[ωB97M-V/C-PCM//B3LYP-D4] aqueous cleavage of the Ge-O bond of Ge(GeH3)3-OGeH3 (a cluster model of germanium's native oxide) by H2O2 (keeping its O-O bond), 3 more waters included explicitly, 1 mol dm⁻³ etchant, proceeds directly with no adduct (remark: this method missed its lab check; the change with temperature is unreliable; rough, as its top isn't a saddle): base-10 logarithm of the per-bond Eyring rate in s⁻¹ at 80 °C and an etchant concentration of 1 mol L⁻¹ = -9.0
[PBE0-D3(BJ)/SMD//B3LYP-D4] aqueous oxidation of the Si-Si bond of Si(OH)-Si at a corner of a ten-atom cage cut from silicon and capped with H, as on a (111) face (a cluster model of silicon) by H2O2 with F⁻, multi-step oxidation pathway, 3 extra explicit waters, 1 mol L⁻¹ pre-associated etchant (remark: this method missed its lab check; the change with temperature is unreliable): common logarithm of the transition-state theory (TST) rate per bond per second with 1 molar pre-associated etchant at 80 °C = 2.1
[r2SCAN-D4/SMD//B3LYP-D4] Ge wet-etch step modeled by Ge-Ge cleavage of the GeH2(GeH3)-GeH3 cluster with F⁻(aq), 4 more waters included explicitly, 1 mol dm⁻³ etchant, proceeds directly with no adduct (remark: this method missed its lab check; the change with temperature is unreliable; ωB97M-V's barriers for Ge and SiGe are far above those from measured etch rates): base-10 logarithm of the per-bond Eyring rate in s⁻¹ at 80 °C and an etchant concentration of 1 mol L⁻¹ = -10.0
[ωB97M-V/C-PCM//B3LYP-D4] Zn-S bond breaking by H2O in the water-solvated Zn(OH)(H2O)2-SH cluster model of ZnS, hydrolytic cleavage in neat water with 3 additional explicit waters (remark: this method missed its lab check; the change with temperature is unreliable; the metal has fewer neighbors than in many solids, so may react far more easily than its film; the metal may hold too few waters; ωB97M-V's barriers on metals are below measured ones): log10 of the Eyring rate constant per bond (s⁻¹) in pure water at 80 °C = 3.5, log10 of the Eyring rate constant per bond (s⁻¹) in pure water at 160 °C = 4.6